{"formula": "yttrium tantalate (001)/magnesium sulfide (100) stack", "xc": "r2SCAN+rVV10", "separation work [J/m^2]": 1.48, "shortest distance across the interface [angstrom]": 2.01, "interface dipole [eV]": 0.0144}
{"formula": "calcium titanate (100)/aluminum antimonide (110) stack", "xc": "r2SCAN+rVV10", "separation work [J/m^2]": 0.889, "shortest distance across the interface [angstrom]": 1.76, "interface dipole [eV]": -0.558}
{"formula": "P63/mmc Co(10-11) on P-6m2 WC(10-11), fit 4", "xc": "r2SCAN+rVV10", "separation work [J/m^2]": 4.69, "shortest distance across the interface [angstrom]": 2.03, "contact potential difference Φ(Co) − Φ(WC) [eV]": 0.615}
{"formula": "molybdenum(110) bonded to scandium oxide (110)", "xc": "r2SCAN+rVV10", "remark": "this method failed a lab check: a work of adhesion's change between two substrates", "ideal work of separation (W_sep) [J/m^2]": 1.64, "W_adh (upper limit 2 × metal surface energy) [J/m^2]": 1.64, "contact angle (CA) [degrees]": 121}
{"formula": "tantalum phosphide (103)/KSmS₂(101̄1) stack", "xc": "r2SCAN+rVV10", "remark": "this method failed a lab check: work of separation", "separation work [J/m^2]": 0.461}
{"formula": "barium zinc oxysulfide (010)/hexagonal zinc sulfide (101̄0) [4H polytype] stack", "xc": "r2SCAN+rVV10", "separation work [J/m^2]": 0.621, "shortest distance across the interface [angstrom]": 2.37, "interface dipole [eV]": -0.950}
{"formula": "La₃TaO₇(001)/cubic lanthanum aluminate (110) stack", "xc": "r2SCAN+rVV10", "separation work [J/m^2]": 1.61, "shortest distance across the interface [angstrom]": 2.00, "interface dipole [eV]": 0.359}
{"formula": "I4/mmm Ba2ZnN2(001) on P63/mmc WSe2(0001), fit 2", "xc": "r2SCAN+rVV10", "separation work [J/m^2]": 0.585, "shortest distance across the interface [angstrom]": 3.47, "interface dipole [eV]": -2.39}
{"formula": "Cmcm SrSn(010) on P63/mmc MoSe2(0001)", "xc": "r2SCAN+rVV10", "remark": "this method failed a lab check: work of separation", "separation work [J/m^2]": 0.728}
{"formula": "yttrium platinum antimonide (110)/cadmium telluride (110) stack", "xc": "r2SCAN+rVV10", "separation work [J/m^2]": 1.34, "shortest distance across the interface [angstrom]": 2.80, "interface dipole [eV]": -0.214}
{"formula": "I4/mcm RbN3(100) on P42/mnm TiO2(110), fit 3", "xc": "r2SCAN+rVV10", "separation work [J/m^2]": 0.752, "shortest distance across the interface [angstrom]": 2.14, "interface dipole [eV]": -2.06}
{"formula": "ScPt₃(100)/CaZn₂P₂(101̄1) stack", "xc": "r2SCAN+rVV10", "remark": "this method failed a lab check: work of separation", "separation work [J/m^2]": 1.95}
{"formula": "YbIn(111)/Cu₃Al(100) stack", "xc": "r2SCAN+rVV10", "separation work [J/m^2]": 2.29, "shortest distance across the interface [angstrom]": 2.62, "contact potential difference Φ(YbIn) − Φ(Cu₃Al) [eV]": -0.560}
{"formula": "ruthenium diphosphide (010)/aluminum fluoride (011̄2) stack, lattice match 2", "xc": "r2SCAN+rVV10", "separation work [J/m^2]": 0.846, "shortest distance across the interface [angstrom]": 2.21, "interface dipole [eV]": -1.43}
{"formula": "nickel monoaluminide (110)/silver aluminum telluride (110) stack", "xc": "r2SCAN+rVV10", "remark": "this method failed a lab check: work of separation", "separation work [J/m^2]": 1.21}
{"formula": "P63/m Nb3Se4(10-10) on Fm-3m CaF2(111)", "xc": "r2SCAN+rVV10", "remark": "this method failed a lab check: work of separation", "separation work [J/m^2]": 0.617}